Computed values

Compound & Space group & Case & Method & Remark & Formation energy [eV per atom] \\
\hline
Ta$_2$Mn & I4/mmm & - & MACE-MPA-0 (machine-learned potential) & - & -0.20 \\
CuAg$_3$Cd$_2$Ge$_2$S$_2$Te$_6$ & P1 & - & HSE06 hybrid DFT & - & -0.30 \\
SrPdSb & P6$_3$/mmc & - & r2SCAN meta-GGA & - & -1.01 \\
SrCaTa$_2$N$_2$O$_4$ & Pm & - & AM05 & - & -2.53 \\
Fe$_2$Co$_2$Pd$_4$AsP$_3$ & Fmm2 & - & DFT (PBEsol) & - & -0.58 \\
Sb$_3$AsSe$_8$ & Cm & - & PET-MAD-S 1.6+D3(BJ) (machine-learned potential) & - & -0.19 \\
Heusler UNi$_2$In & - & - & PET-OMat-S (machine-learned potential) & - & -0.11 \\
Sc$_6$As$_2$PSb$_3$ & C2/m & - & MACE-MPA-0 (machine-learned potential) & - & -1.16 \\
InGaSe2 & C2/m & sheet, 1 layer & r2SCAN+D4 & doubtful: it includes the strain energy of another functional's geometry & -0.61 \\
La$_2$Ni$_3$Pd$_2$Au$_2$ & Fmm2 & - & DFT-LDA & doubtful: it includes the strain energy of another functional's geometry & -0.51 \\
B2 YbIr & - & - & DFT (PBEsol) & - & -0.41 \\
SnAg$_{2}$BeS$_{4}$ & I$\bar{4}$, No. 82 & - & r2SCAN meta-GGA & - & -0.57 \\
Y$_6$Ga$_2$Al & P$\bar{6}$2m & - & DFT-LDA & doubtful: it includes the strain energy of another functional's geometry & -0.35 \\
Li5NBr2 & Immm & - & MACE-MPA-0 (machine-learned potential) & - & -1.06 \\
MgTiAu$_4$ & P4/mmm & - & PET-OMAD-S (machine-learned potential) & - & -0.47 \\
CaZrP & P4/nmm & - & mBEEF & doubtful: it includes the strain energy of another functional's geometry & -1.01 \\